First-principles data

BAs (F-43m) with 3.12% of the As atoms replaced by C (1.1×10²¹ cm⁻³), periodic array of neutral dopants, at the undoped r2SCAN lattice, no spin-orbit coupling
functional: HSE06 on r2SCAN geometries
remark: not checked against measurements
hole–dopant scattering potential (rms matrix element × cell volume) for states 0.66 Å⁻¹ apart and 0.48 eV from the band edge: 39 eV Å³

AlP (F-43m) with Zn on 3.12% of the Al sites (7.6×10²⁰ cm⁻³), periodic array of neutral dopants, at the undoped r2SCAN lattice, no spin-orbit coupling
functional: LAK on r2SCAN geometries
remark: not checked against measurements
hole–dopant scattering potential (rms matrix element × cell volume) for states 0.57 Å⁻¹ apart and 0.15 eV from the band edge: 70 eV Å³

γ-InSe (R3m) with Zn on 2% of the In sites (3.4×10²⁰ cm⁻³), bulk layered crystal, periodic array of neutral dopants, site beside 3 Se and 1 In (in its layer's lower half, along z), at the undoped r2SCAN+rVV10 lattice, site symmetry 3m, no spin-orbit coupling
functional: TASK on r2SCAN+rVV10 geometries
remark: not checked against measurements; another form is close in energy, and other methods may prefer it
hole–dopant scattering potential (rms matrix element × cell volume) for states 0.62 Å⁻¹ apart and 0.27 eV from the band edge: 170 eV Å³

GaAlAs2 in the P-4m2 structure with 6.25% substitution of Al by Mg (6.8×10²⁰ cm⁻³), ordered alloy, periodic array of neutral dopants, at the undoped r2SCAN lattice, no spin-orbit coupling
functional: TASK on r2SCAN geometries
remark: not checked against measurements
hole–dopant scattering potential (rms matrix element × cell volume) for states 0.55 Å⁻¹ apart and 0.21 eV from the band edge: 2 eV Å³

cubic BN (F-43m) with Be on 1.56% of the B sites (1.3×10²¹ cm⁻³), periodic array of neutral dopants, at the undoped r2SCAN lattice, no spin-orbit coupling
functional: HSE06 on r2SCAN geometries
remark: not checked against measurements
hole–dopant scattering potential (rms matrix element × cell volume) for states 0.75 Å⁻¹ apart and 0.30 eV from the band edge: 14 eV Å³

GaAs (F-43m) with Hg on 3.12% of the Ga sites (6.9×10²⁰ cm⁻³), periodic array of neutral dopants, at the undoped r2SCAN lattice, no spin-orbit coupling
functional: LAK on r2SCAN geometries
remark: not checked against measurements
hole–dopant scattering potential (rms matrix element × cell volume) for states 0.55 Å⁻¹ apart and 0.27 eV from the band edge: 120 eV Å³

P-doped γ-InSe (space group R3m), 3.12% P on the Se sublattice, 5.3×10²⁰ cm⁻³, bulk layered crystal, periodic array of neutral dopants, site beside 3 In (in its layer's lower half, along z), at the undoped r2SCAN+rVV10 lattice, site symmetry 3m, no spin-orbit coupling
functional: TASK on r2SCAN+rVV10 geometries
remark: not checked against measurements; another form is close in energy, and other methods may prefer it
hole–dopant scattering potential (rms matrix element × cell volume) for states 0.52 Å⁻¹ apart and 0.36 eV from the band edge: 220 eV Å³

GaAlAs2 in the P-4m2 structure with 3.12% substitution of Ga by Be (3.4×10²⁰ cm⁻³), ordered alloy, periodic array of neutral dopants, at the undoped r2SCAN lattice, no spin-orbit coupling
functional: LAK on r2SCAN geometries
remark: not checked against measurements
hole–dopant scattering potential (rms matrix element × cell volume) for states 0.48 Å⁻¹ apart and 0.17 eV from the band edge: 24 eV Å³

SiGe (F-43m) with Mg on 6.25% of the Ge sites (1.5×10²¹ cm⁻³), ordered alloy, periodic array of neutral dopants, at the undoped r2SCAN lattice, no spin-orbit coupling
functional: r²SCAN
remark: not checked against measurements
hole–dopant scattering potential (rms matrix element × cell volume) for states 0.80 Å⁻¹ apart and 0.36 eV from the band edge: 210 eV Å³

3C-SiC (F-43m) with Be on 6.25% of the Si sites (3.0×10²¹ cm⁻³), periodic array of neutral dopants, at the undoped r2SCAN lattice, site symmetry -43m, no spin-orbit coupling
functional: r²SCAN
remark: not checked against measurements; another form is close in energy, and other methods may prefer it
hole–dopant scattering potential (rms matrix element × cell volume) for states 1.02 Å⁻¹ apart and 0.17 eV from the band edge: 69 eV Å³

SiGe (F-43m) with 6.25% of the Ge atoms replaced by Be (1.5×10²¹ cm⁻³), ordered alloy, periodic array of neutral dopants, at the undoped r2SCAN lattice, no spin-orbit coupling
functional: HSE06 on r2SCAN geometries
remark: not checked against measurements
hole–dopant scattering potential (rms matrix element × cell volume) for states 0.80 Å⁻¹ apart and 0.36 eV from the band edge: 100 eV Å³

F-43m 3C-SiC with 1.56% Zn occupancy of the C site (7.6×10²⁰ cm⁻³), periodic array of neutral dopants, at the undoped r2SCAN lattice, no spin-orbit coupling
functional: TASK on r2SCAN geometries
remark: not checked against measurements
hole–dopant scattering potential (rms matrix element × cell volume) for states 0.62 Å⁻¹ apart and 0.14 eV from the band edge: 24 eV Å³